ScAgGe (P-62m); r2SCAN; formation enthalpy: -0.6 eV/atom